r²SCAN, harmonic gives lithiated spinel LiTiO₂ a highest zone-centre mode frequency from r²SCAN, neglecting LO–TO splitting of 607 1/cm, a r2SCAN most negative phonon frequency (0 if no imaginary modes) of -177 1/cm, a lowest Γ-point optical phonon frequency (r2SCAN, negative if imaginary) of 59 1/cm, a r²SCAN maximum phonon frequency ω_max of 647 1/cm and a lowest phonon frequency at cell-doubling wave vectors from r2SCAN (negative values denote imaginary modes) of -177 1/cm.